Simulation summary

Task: estimate the ωB97M-V//ωB97X-D3(BJ) result for the gas-phase dissociation SiH2(vinyl)⁻ → SiH2⁻ + C2H3 (remark: not checked against measurements).
Answer: dissociation energy at 0 K 3.48 eV

Q: What does DFT-HSE06 give for O-deficient site (V_O) with 2 H added, close to the a-Al$_{2}$O$_{3}$/a-InGaZnO$_{4}$ interface (6.4 Å into the amorphous InGaZnO4 from interface 1) (remark: one site in one model)?
A: The net spin moment (charge state +2) is 0.00 μB.

Task: estimate the r2SCAN+rVV10 on rescaled rev-vdW-DF2 geometries result for a single Ag dopant replacing a host atom 4.2 Å under the Ru(0001) surface (remark: the same calculation in rev-vdW-DF2 missed its lab check on pure metals).
Answer: substitution energy (Ag taken from solid Ag, Ru returned to solid Ru) 1.75 eV

Q: What does r2SCAN+rVV10 give for the band of the symmetric Si-O stretch of O bonded to two Si (mixed with the symmetric Si-C stretch of CH3 bonded to Si; rock of CH3 bonded to Si; one mode per cell) at the reacting site after the step O-H* + SiMe2(NMe2)2 → O-SiMe2(NMe2)* + HNMe2 on α-cristobalite SiO2(101) with 4.9 single silanols per nm² (1.6 nm² cell) (remark: such values missed their lab check in r2SCAN+rVV10; the product may have lower forms; less sure, as it couples to atoms that were held)?
A: The harmonic wavenumber is 725 cm-1.